Q: What does ωB97M-V/SMD//B3LYP-D4 with no outer waters give for the [Ag(NH3)(H2O)3]⁺ cation in water (roughly tetrahedral, singlet)?
A: The Wiberg index of the silver–ammine bond is 0.27, the smallest WBI between Ag and a coordinated water molecule is 0.07 and the Ag–H₂O Wiberg bond order (highest value) is 0.08.